First-principles data

Formula, Case, Theory, Remark, O K-edge XAS peak cross-section (1st of 3 peaks) [Mb], "σ_peak (O K-edge, 2nd of 3 peaks) [Mb]", Peak absorption cross section σ_peak at the oxygen K edge (3rd peak out of 3) [Mb]
amorphous InGaZnO₄, "O atom (neighbours Ga at 1.85 Å (which has 4 O), Ga at 1.94 Å (4 O), Zn at 1.96 Å (4 O)), defect-free, quenched sample 5, 1 eV broadening, energy scale calibrated to ZnO's measured peak", r2SCAN with a full core hole, not checked against measurements; a learned potential made the glass, 1.05, 1.12, 0.44